* Pt3Au (#123), In(Au), 12.5% In: r2SCAN electronic density of states near the Fermi level (within about 0.4 eV) 1.145 states/eV per atom
* CaPtP (#198): HSE06 electronic density of states near the Fermi level (within about 0.4 eV) 0.256 states/eV per atom